First-principles data

ωB97M-V/SMD//B3LYP-D4 predicts that the aqueous cleavage of the Si-O bond of Si(OH)3-OTi(OH)3 (a cluster model of a silicate of Ti) by HF (3 further explicit waters, etchant at 1 mol/L, associative path) (remark: this method missed its lab check; includes the metal's uptake of water; the metal may hold too few waters; forms with a further bridge, which can be much lower, were left out) has an electronic energy change from the isolated reactants to the product complex of -55.4 kJ mol⁻¹.